r²SCAN+rVV10 run on RhPSe (#198) finished: net magnetic moment μ = 0.0 μ_B/atom
r²SCAN run on IrZr2 (#140), (211) surface plane finished: vacuum work function = 3.9 eV
r²SCAN run on ZrTm2N3 (#164) finished: density ρ = 10.04 g/cc, energy relative to the most stable decomposition products = 2 meV atom⁻¹, density of states at the Fermi energy = 0.16 per eV per atom
r²SCAN run on Fe2TiSi (Fm-3m) finished: G-modulus = 171 GPa, Young's modulus E = 419 GPa